molybdenum(VI) oxide-II, Te on the Mo site (Te_Mo), 1 of 8 replaced | hybrid DFT (HSE06) (remark: doubtful: it includes the strain energy of another functional's geometry) | substitutional energy 5.79 eV
Ti3VSi8 (C2), Bi substituting for Si (site 5 of 6), 1 in 24 | BEEF-vdW (remark: doubtful: it includes the strain energy of another functional's geometry) | substitutional energy 3.43 eV